[r2SCAN] intermetallic TbAl4(001) surface (#74): work function = 4.0 eV